Calculated properties

a 6-atom Nb cluster on bare TiC(100), unreacted with the surface
functional: DFT (PBEsol)
remark: the same calculation in r2SCAN+rVV10 missed its lab check
relative energy of the upright or heaped isomer with respect to the flat-lying isomer: 1.06 eV

reaction Co(acac)3* → Co(CH3C(O)CHC(CH2)O)(acac)2* + H* on Co/Si-terminated CoSi(100) precovered with 2.6 CH3 per nm², 1.56 nm² cell, acac: acetylacetonate
functional: harmonic transition-state theory on r2SCAN+rVV10//rev-vdW-DF2
remark: the same calculation in rev-vdW-DF2 missed its lab check on clean surfaces' barriers; the slab's lower magnetic state isn't used; may be too fast, as any rise to the separated fragments isn't counted
log10 of the forward rate constant in s⁻¹ at 200 °C: 7.2
log10 of the forward rate constant in s⁻¹ at 300 °C: 8.1
log10 of the forward rate constant in s⁻¹ at 400 °C: 8.7

Hf₀.₅Zr₀.₅O₂ in the polar orthorhombic Pca2_1 phase, epitaxially strained to the (011) plane of the polar phase at +2% biaxial strain, in its own lowest-energy orientation, single Hf₁₆Zr₁₆O₆₄ SQS
functional: HSE06 on r2SCAN+rVV10 geometries
remark: not checked against measurements
calculated energy gap: 5.67 eV

the reaction NiCl2* + Al* → AlCl* + NiCl* on Al-terminated NiAl(100)
functional: RPBE//rev-vdW-DF2
remark: this method puts whole depositions too far uphill
reaction energy relative to isolated adsorbed species, without coadsorbate interactions: -0.17 eV

hydroxylated α-cristobalite SiO₂(101) with 4.9 single silanols per nm², reaction O-Mn(EtCp)* + NH3 → O-Mn(NH2)* + EtCpH (co-reactant's ligand exchange; following O-H* + Mn(EtCp)2 → O-Mn(EtCp)* + EtCpH; the grafted Mn is bonded to one O and one OH of the surface), lateral cell area of 1.63 nm²
functional: r2SCAN+rVV10
remark: other bonds change too
zero-point energy correction to the reaction energy from the separated reactants to the separated products: 0.14 eV

wet-etch step in which HF in water breaks the Cd-S bond of the CdS cluster model Cd(OH)(H₂O)₂-SH, 3 additional explicit water molecules, 1 M etchant, pathway in which the metal first binds the incoming group
functional: PBE0-D3(BJ)/SMD//B3LYP-D4
remark: this method missed its lab check; the change with temperature is unreliable; the metal has fewer neighbors than in many solids, so may react far more easily than its film; the metal may hold too few waters; ωB97M-V's barriers on metals are below measured ones
per-bond log10 TST rate (rate in s⁻¹) for 1 M etchant at T = 80 °C: 2.7

elementary reaction MoCl₅(ads) + SiCl₃(ads) → MoCl₄(ads) + SiCl₄(ads) on Mo/Si-terminated tetr-MoSi₂(110)
functional: harmonic transition-state theory on optB88-vdW//rev-vdW-DF2
remark: the same calculation in rev-vdW-DF2 missed its lab check on barriers
log10 of the forward rate constant in s⁻¹ at 200 °C, per site at unit coverages: 5.6
log10 of the forward rate constant in s⁻¹ at 300 °C, per site at unit coverages: 6.9
log10 of the forward rate constant in s⁻¹ at 400 °C, per site at unit coverages: 7.9
log10 of the backward rate constant in site⁻¹ s⁻¹ at 300 °C and unit coverages: 5.6

monoclinic (P21/c) ZrO2 with Y on 3.12% of the cation sites and Cl on 1.56% of the anion sites, stress-free, one quasi-random Zr31YO63Cl cell
functional: r2SCAN+rVV10
monoclinic β angle: 99.0 deg
cell volume per cation: 35.30 Å³

bimolecular gas-phase abstraction step F + In(CH₃)₃ → In(CH₂)(CH₃)₂ + HF
functional: transition-state theory with Eckart tunneling on PW6B95-D3(BJ)//ωB97X-D3(BJ)
remark: in ωB97M-V at 300 °C it's limited by collisions, so only an upper bound; overstated, as the saddle lies below the reactants; the pair may be trapped as a complex
log₁₀[k_∞(100 °C)/(cm³ molec⁻¹ s⁻¹)]: -9.3
log₁₀[k_∞(200 °C)/(cm³ molec⁻¹ s⁻¹)]: -9.2
log₁₀[k_∞(300 °C)/(cm³ molec⁻¹ s⁻¹)]: -9.2
log₁₀[k_∞(400 °C)/(cm³ molec⁻¹ s⁻¹)]: -9.1

wurtzite AlN (#186), pair made of a boron substitutional on aluminum and a nitrogen vacancy, charge +2, spin 1/2, about Cs symmetry, nucleus: Al with 4 N at 1.88 to 1.91 Å, 3.0 Å from the atom with the most spin, mean of 2 alike
functional: DD-PBE0 on HSE06 geometries
spin density integrated over the atom's Voronoi cell: 0.005 electrons

wurtzite GaN (#186), pair made of a phosphorus substitutional on nitrogen and the fluorine interstitial, overall spin moment 0 μB when the defect charge is +1, 1 μB when it is 0
functional: HISS
remark: one charge is never the lowest (negative U); one vibration describes it poorly; such values missed their lab check
Huang–Rhys factor in charge state +1, starting from the geometry of charge state 0: 77
accepting-mode phonon energy ħΩ for charge state +1, along the +1/0 configuration coordinate: 24 meV
Huang–Rhys factor in charge state 0, starting from the geometry of charge state +1: 66
accepting-mode phonon energy ħΩ for charge state 0, along the +1/0 configuration coordinate: 32 meV

sinoite (Si₂N₂O), phosphorus substitutional on silicon, overall spin moment 0 μB when the defect charge is -1, 1 μB when it is -2
functional: DD-r2SCAN
remark: it has rearranged away from the named sites; one charge is never the lowest (negative U); from an extrapolated curve; such values missed their lab check
reorganisation energy λ for q = -2, starting at the q = -1 equilibrium geometry: 2.32 eV

diamond (C), boron interstitial, overall spin moment 1 μB when the defect charge is 0, 0 μB when it is -1
functional: DD-r2SCAN
remark: the same atoms are lower as another defect; may be a broken-symmetry spin state; it has rearranged away from the named sites; such values missed their lab check
vertical emission energy for radiative capture of an electron by the defect in charge state 0: 2.05 eV
E_abs for electron photoemission to the conduction band from q = -1 (vertical): 2.90 eV
E_em^vert (h⁺ capture, initial q = -1): 2.69 eV
Franck-Condon photoionization energy for hole release from charge 0: 3.53 eV

CO₂ on clean monoclinic HfO₂(001), not dissociated, surface concentration 0.95E14 cm-2
functional: r2SCAN+rVV10
remark: the surface is metastable, as it has a lower form
adsorption energy E_ads (negative = exothermic): -2.30 eV

gallium-doped ZrO₂ in the polar Pca2_1 phase, Ga on 6.25% of cation sites with compensating V_O on 1.56% of O sites, biaxially strained (+2%) (111) film, single Zr₃₀Ga₂O₆₃ SQS, coherent polarization reversal, O-crossing path through Pbcm (cation planes traversed)
functional: DFT-LDA
remark: the same calculation in r2SCAN+rVV10 missed its lab check; real films switch at far lower fields
intrinsic E_c from the steepest slope of the path (forward): 14.6 MV/cm
intrinsic coercive field from the maximum slope of the switching path, backward: 16.5 MV/cm

an O vacancy with added NH near the interface of nitrided SiO2 on the polar faces of 4H-SiC, 0.9 Å into the amorphous SiO2 from interface 1, the Si face, (0001), of 4H-SiC against nitrided SiO2
functional: HISS
remark: one site in one model; the passivant doesn't stay bonded at the defect; includes a wider rearrangement of the stack; not checked against measurements
binding energy (positive if bound) relative to a free NH radical, charge 0 before and after: 6.67 eV
binding energy (positive if bound) relative to a free NH radical (Fermi level at mid-gap of 4H-SiC): 6.67 eV